Ruddlesden-Popper Ca5Hf4O13 (stress-free) was studied in DFT-LDA (remark: not checked against measurements), where its energy change on forming from 4 perovskite CaHfO3 + 1 rock-salt CaO equals 281.7 meV per formula unit.